{"formula": "trimethylgallium, Ga(CH3)3, on bare Ir(111)", "case": "molecular adsorption, coverage 0.98 nm⁻²", "xc": "r²SCAN+rVV10", "remark": "at best metastable, as a reacted form is lower in r2SCAN+rVV10", "shortest bond length between an H atom of the adsorbate and an Ir atom of the surface [Å]": 1.97, "largest Ga-C bond length change, adsorbed minus free molecule [Å]": 0.043, "largest C-H bond length change, adsorbed minus free molecule [Å]": 0.039}